Task: estimate the LAK result for KAu4Sn6 intermetallic [Fddd] (r²SCAN geometry, a < b < c setting).
Answer: ballistic conductance per area (across the (111) plane) 0.319 ×10¹⁵ S/m²

Task: estimate the r2SCAN meta-GGA result for O at the Σ5 (001) twist grain boundary in fcc Ir (one solute atom per 0.74 nm²) (remark: not checked against measurements).
Answer: free-surface segregation energy from a substitutional site in bulk Ir (negative if bound) (solute at its most stable site on either fracture surface) -3.90 eV

Q: What does HSE06 ΔSCF on r2SCAN+rVV10 geometries give for a C atom (in CH3; bonded to 3 H, and to In of the surface) of reacted AlMe3 (split into C2H6Al (on O and Zn) and CH3 (on In)) on clean amorphous InGaZnO4 (surface coverage 0.86 nm⁻²) (remark: not checked against measurements; one small patch, and a learned potential made the glass; other products may be lower)?
A: The core-level C 1s binding-energy shift (relative to C bonded to 3 H and Al in gaseous AlMe3) is 0.08 eV.

Task: estimate the harmonic transition-state theory on optB88-vdW//rev-vdW-DF2 result for the decomposition of surface-bound CH3C(O)CC(CH2)O to surface-bound CH3C(O)CC(CH)O and hydrogen adatom on Mo(110) (remark: the same calculation in rev-vdW-DF2 missed its lab check on barriers).
Answer: log10 of the forward rate constant in s⁻¹ (200 °C) 3.6, log10 of the forward rate constant in s⁻¹ (300 °C) 5.2, log10 of the forward rate constant in s⁻¹ (400 °C) 6.3 and log10 of the backward rate constant in s⁻¹ (300 °C, per site at unit coverages) 3.7